According to r2SCAN on HSE06 geometries, Ni_Al in alpha-Al2O3 (R-3c) (charge 0, spin 1/2, about C1 symmetry, nucleus: Ni with 6 O at 1.87 to 2.01 Å, part of the defect and with the most spin) (remark: transition-metal guests' couplings missed their lab check; the orbital term is left out, and may be large) has a ⁶¹Ni anisotropic hyperfine interaction constant b (A∥ = a + 2b) of 70.4 MHz.